Computed values

a mean-field microkinetic model on rev-vdW-DF2 (worse than guessing on published processes) run on thermal ALD of RhSi on Si-terminated MnP-type RhSi(011) (axes b < a < c) from [RhCl(CO)2]2, then SiH2I2, doses: 10 Pa for 2 s then 100 Pa for 10 s, with 5 s purges (remark: this model missed its lab check; growth from the precursor alone may be false; the model has no sink for the precursor's carbon, so any that stays limits growth; no sign that the precursor is stable; saturation is unsure, as dense layers rebuild the surface; rests on which adsorbates are assumed to crowd each other; by-products leave only because the model's crowding weakens their binding; a dose's limit may be the assumed depth at some temperatures) finished: upper temperature limit of the ALD window (scanned from 50 to 400 °C) = 350 °C
optB86b-vdW on r2SCAN geometries run on ZrN (space group Fm-3m), Ag migration by the vacancy mechanism, on N's site, paired with a vacancy of N, rich limits set by the pure elements or spontaneous vacancies, ignoring other compounds (remark: the same calculation in r2SCAN missed its lab check; diffusion in real samples may be far faster) finished: Ea for diffusion, equilibrium cv, Zr-rich = 3.25 eV, Ea for diffusion, equilibrium cv, N-rich = 6.07 eV
r2SCAN ΔSCF run on wurtzite GaN (space group P63mc), Ge on Ga's site next to interstitial F, charge 0, atom: N with 1 Ge at 1.92 Å and 3 Ga at 1.98 Å, 1.9 Å from the defect (remark: such values missed their lab check) finished: change in nitrogen 1s binding energy from its perfect-crystal value = 0.41 eV, initial-state contribution to the N 1s core-level shift relative to the perfect crystal = 0.48 eV, core-hole screening component of the nitrogen 1s XPS chemical shift vs. the defect-free crystal = -0.07 eV
LAK on r2SCAN geometries run on amorphous In-Ga-Zn oxide (In:Ga:Zn = 3:2:1), Ga atom (bonded to 4 O at 1.79 to 1.86 Å), defect-free, quenched sample 2 (remark: such values missed their lab check; a learned potential made the glass; the sign means little, as η is near 1) finished: gallium-71 quadrupolar coupling C_Q = 13.4 MHz
binary-encounter-Bethe (BEB) theory on Hartree-Fock orbitals with an ωB97M-V threshold run on gaseous TiCl4(CO), name: carbonyltetrachlorotitanium (remark: not checked against measurements; Hartree-Fock's electronic state may differ from DFT's) finished: maximum total electron-impact ionization cross section = 17.1 Å², electron energy at the peak of the ionisation cross section = 76 eV
r2SCAN ΔSCF on r2SCAN+rVV10 geometries run on bare Co(0001), Si atom (in Cl2Si; bonded to 2 Cl, and to 3 Co of the surface) of reacted Si2Cl6 (split into Cl3Si2 (on Co) and 3 × Cl (on Co)), coverage 1.19 per nm² (remark: its lab check passed, but had no case like this; other products may be lower) finished: silicon 2p3/2 electron binding energy below the Fermi level after calibration against a single experimental peak = 100.62 eV
ωB97M-V//ωB97X-D3(BJ) run on gas-phase dissociation MoMeCl → MoMe + Cl (remark: not checked against measurements) finished: energy required to break the bond at T = 0 K = 4.10 eV
ωB97M-V without VV10//ωB97X-D3(BJ) run on gaseous AlFCl, name: chlorofluoroaluminium (remark: not checked against measurements) finished: static electronic polarizability (αxx + αyy + αzz)/3 = 6.82 Å^3
r2SCAN+rVV10 run on SiMe3Cl adsorbed on bare β-Ga2O3(010), undissociated, 0.73 molecules/nm² (remark: the surface is metastable, as it has a lower form; at best metastable, as a reacted form is lower in r2SCAN+rVV10) finished: net Bader charge of the adsorbate = 0.13 e, vacuum level shift ΔE_vac due to adsorption = -1.16 eV
LAK on r2SCAN geometries run on melt-quenched amorphous InGaZnO4 (quench rate 270 K/ps), O atom (bonded to 3 In and 1 Ga; 3.11 Å from the defect) at interstitial H (charge -1; as a hydroxyl; nearest metals Ga at 2.4 Å, In at 2.5 Å, Zn at 2.5 Å, In at 2.8 Å and In at 2.8 Å) (remark: such values missed their lab check; a learned potential made the glass; metals trap two of the electrons, and in HSE06 such forms are almost never as stable as charge +1; includes a lasting rearrangement of the glass) finished: ¹⁷O quadrupolar coupling constant C_Q = -2.23 MHz
RPBE//rev-vdW-DF2 run on vanadium disilicide (10-11) (space group No. 180), outer planes as cut: Si/VSi/V/VSi at depths of 0.0/0.5/1.1/1.7 Å (remark: not checked against measurements) finished: workfunction = 4.47 eV [experiment: VSi2 (P6222): work function = 3.2 eV (298 K)]
r2SCAN-D4//ωB97X-D3(BJ) run on gas-phase dissociative electron attachment e⁻ + ZrCl3(NHtBu) → ZrCl3 + NHtBu⁻ (remark: not checked against measurements) finished: thermodynamic threshold (T = 0 K) = 3.37 eV